DFT results

With DFT-PBEsol, we obtain for Sr2H3Br (P-3m1) a cell volume per atom of 17.3 Å3/atom.
With DFT-r2SCAN, we obtain for Ga2NAs (R3m) a cell volume per atom of 16.7 Å3/atom.
Calculations on HfNbC2 (P-6m2, no. 187) with rMS-RPBEl yield a cell volume per atom of 13.9 Å3/atom.
Calculations on Zn2STe (R3m) with PET-OMAD-S (machine-learned potential) yield a cell volume per atom of 23.5 Å3/atom.